Formula; Space group; Case; Theory; Remark; Result; lab value
Cu2 Ni2 Ru1; C2/m, no. 12; -; GGA-PBEsol; -; "near-Fermi-level density of states (DOS, window half-width ≈ 0.2 eV) 1.140 states/eV per atom; spin polarisation of the electronic states near the Fermi level -19.71 %; largest local spin magnetic moment μ_spin 0.925 μ_B"; -
Al1 In1 N3 Sc1; P3m1, no. 156; neutral Al monovacancy, 24-atom supercell; r²SCAN; doubtful: the moment doesn't fit the electron count, so bands are partly filled on this k-mesh; "M_tot per cell 2.416 μ_B; largest local spin magnetic moment μ_spin 0.399 μ_B"; -
C1 Hf2 N1(10-10); R-3m, no. 166; 5.5-Å-thick slab; PW91; -; near-Fermi-level density of states (DOS, window half-width ≈ 0.2 eV) 0.528 states/eV per atom; -
L21 ScAu2In(1 1 0); -; 4.7-Å-thick slab; PET-MAD-S 1.6 (machine-learned potential); -; surface energy σ 1.0 J/m²; -
Ge1 Hf1 O4; F-43m, no. 216; substitutional In impurity at the Hf site, 1 out of 4; r²SCAN+D3(BJ); doubtful: it includes the strain energy of another functional's geometry; substitutional energy 8.6 eV; -
monoclinic hafnium oxide(0 0 1); -; 7.9-Å-thick slab; GGA-PBEsol; -; EA 3.0 eV; HfO2 (phase not stated): electron affinity = 2.7 eV
Nb1 Si4 Ti1(1 1 0); F222, no. 22; 8.3-Å-thick slab; GGA-PBE; doubtful: it includes the strain energy of another functional's geometry; surface energy σ 2.5 J/m²; -
Al1 As5 Ga4; I-4, no. 82; neutral As monovacancy (next to 4 Ga), relative to the pure elements, supercell of 40 atoms; GGA-PBEsol; doubtful; defect formation energy 3.2 eV; -
L11 PtCu; R-3m; -; GGA-PBE; -; near-Fermi-level density of states (DOS, window half-width ≈ 0.4 eV) 0.534 states/eV per atom; -
WMoO6; Pmn21; sheet, 2 layers; r²SCAN; -; ionization potential (IP) 8.5 eV; -
Co1 Cu4(1 0 0); C2/m, no. 12; 3.7-Å-thick slab; PET-OMat-S (machine-learned potential); -; surface energy σ 1.8 J/m²; -
InN; F-43m; neutral O interstitial, 32-atom cell, In-rich; GGA-PBEsol; -; defect formation energy 0.9 eV; -
Hf2SnSe6; P-3m1; -; PBE+D3(BJ); -; "a-axis length 3.762 angstrom; length of lattice vector c 18.27 angstrom"; -
C1 Ta1 V1; P3m1, no. 156; -; WC; doubtful; avg. Fermi velocity vF 2.458 10⁵ m/s; -
WMoSi4; C2/m; (100) surface, 15.7 Å film; MACE-MPA-0 (machine-learned potential); -; surface energy σ 2.2 J/m²; -
Mo1 Te4 Ti1; -; ultrathin sheet; MS2; -; electron work function 5.2 eV; -